Calculated properties

crystal  symmetry  method  direction-averaged hole mass mh (harmonic mean) [m_0]
Li1 Mg1 Na1 Se2  I4̄m2  DFT (PBEsol)  0.725
La1 Rb1 Se2  P3̄m1  LMBJ  0.976